DFT (r2SCAN) run on La3Mg7In2 [R-3m] finished: absorption of a small sphere in water (400 to 700 nm) = 19 μm²/μm³, absorption of a small sphere in water (700 to 1350 nm) = 4.1 μm²/μm³
r2SCAN+U+rVV10 run on CdFe₂I₂Br₆ [P3̄, trigonal] finished: volume = 35 Å³ per atom
r2SCAN+rVV10 run on GeAs₄Se₇ [P3̄m1, trigonal] finished: distance to the next valence band = 0.13 eV
DFT (r2SCAN) run on manganese nickel germanide (Mn₂Ni₅Ge) [Pbam, orthorhombic] finished: resistivity times mean free path along worst axis = 21.3 ×10⁻¹⁶ Ω m², spin polarisation of current = 84 %